We ran r2SCAN + Landauer transport on manganese at a Σ19 [1-10](116) symmetrical tilt grain boundary in body-centered cubic molybdenum (substitutional solute on the Mo site, 3.27 atoms nm⁻²) (remark: this method missed its lab check on pure metals' clean boundaries; what a magnetic solute adds depends strongly on the functional; the functionals differ on the solute's moment; may not be converged; the boundary changed form in its last relaxation) and found that its RA_↑ is 1.60 fΩ m² and its specific resistance for spin-down electrons is 1.41 fΩ m². When the Mg_{i} defect in alpha-silicon nitride (each chemical potential set to the energy per atom of the pure element) is calculated with r2SCAN with HSE06 band edges (remark: a lower state may be missing; not checked against measurements), the defect formation energy E^f for a mid-gap Fermi level is 1.37 eV and the most stable charge state with the Fermi level at midgap is 2 e. We ran scalar-relativistic CCSD(T) on the He + Ga system (two neutral atoms in free space) (lowest potential curve found, separated-atom asymptote set to zero) (remark: not checked against measurements) and found that its potential energy of interaction with the atoms 1.3 Å apart is 4.029 eV, its potential energy of interaction with the atoms 1.4 Å apart is 2.865 eV, its potential energy of interaction with the atoms 1.5 Å apart is 2.077 eV, its potential energy of interaction with the atoms 1.6 Å apart is 1.526 eV, its potential energy of interaction with the atoms 1.8 Å apart is 0.840 eV and its potential energy of interaction with the atoms 2 Å apart is 0.458 eV. We ran rev-vdW-DF2 on COOH(ads) on Ru(10-11) and found that its shortest interfacial O–Ru bond, adsorbate O to surface Ru is 2.12 Å, its shortest interfacial C–Ru bond, adsorbate C to surface Ru is 2.12 Å, its r_max(O–C), adsorbate-internal bonds is 1.36 Å and its intramolecular O–H bond length of the adsorbed species is 0.98 Å. When the reaction Al(dmap)(CH3)* → Al(dmap)* + CH3* on Al-terminated θ-CuAl2(001) (dmap: 1-dimethylamino-2-propoxide) is calculated with harmonic transition-state theory on r2SCAN+rVV10//rev-vdW-DF2 (remark: the same calculation in rev-vdW-DF2 missed its lab check on barriers), the lg(k_fwd/s⁻¹) at 200 °C is 7.2, the lg(k_fwd/s⁻¹) at 300 °C is 8.0, the lg(k_fwd/s⁻¹) at 400 °C is 8.6 and the 300 °C reverse rate constant per site at unit coverages, log10(k/s⁻¹) is 10.0. When an O atom (bonded to 2 In and 1 Ga; 2.79 Å from the defect) at an O vacancy holding two H (charge +2; as one H on metal and a hydroxyl; the missing O was bonded to 2 Ga and 2 Zn; nearest metals Ga at 1.8 Å, Ga at 1.9 Å, Zn at 2.6 Å, Zn at 3.4 Å and Zn at 3.6 Å) in low-density a-InGaZnO4 (ρ = 5.24 g/cm³) is calculated with DFT-r2SCAN (remark: not checked against measurements; a learned potential made the glass; includes a lasting rearrangement of the glass; without the cell's charged background, about 0.2 eV higher per unit of positive charge; with the core hole its sign may differ), the ΔEB(O 1s, initial state) with respect to the pristine-film O average is 0.13 eV and the initial-state O 1s core-level binding energy shift relative to the same atom in the defect-free structure is 0.16 eV. We ran r2SCAN+rVV10 on the reaction Cl* + H* → HCl(g) (recombinative desorption) at neighbouring atoms of two dimers in one row (Si-Cl and Si-H) on otherwise bare Si0.5Ge0.5(001)-2×1 surface, biaxially strained by −2.0% to match the in-plane lattice of Si (lateral cell area of 2.36 nm²) (remark: one random arrangement of the alloy; the saddle may be that of another motion) and found that its E_ZPE(TS) − E_ZPE(initial state) is -0.05 eV. When the solute Mo on the (100) surface of Cu (space group Fm-3m) (unreconstructed, with the step along [011], on the vicinal (9 -1 1) surface with terraces 11.4 Å wide, one Mo per 7.6 Å of step, with Mo as an adatom on the terrace) is calculated with DFT-PBEsol, the atomic magnetic moment of molybdenum is 3.1 μ_B.